Computed values

crystal	method	remark	Eth (thermochemical, 0 K) [eV]
gas-phase dissociative ionization e⁻ + Rh(EtCp)2 → Rh(EtCp) + EtCp⁺ + 2 e⁻	B2GP-PLYP-D3(BJ)//ωB97X-D3(BJ)	not checked against measurements; a ground state's spin is unsure	12.06
gas-phase ion-pair dissociation e⁻ + IrO2Cl → IrOCl⁺ + O⁻ + e⁻	ωB97M-V//ωB97X-D3(BJ)	not checked against measurements; unsure, as CCSD(T) disagrees	13.16
gas-phase dissociative attachment (e + P(NH2)3 → NH2 + P(NH2)2⁻)	B2GP-PLYP-D3(BJ)//ωB97X-D3(BJ)	not checked against measurements	3.19
gas-phase dissociative ionization e⁻ + GaHMe → GaMe⁺ + H + 2 e⁻	ωB97M-V//ωB97X-D3(BJ)	not checked against measurements	9.37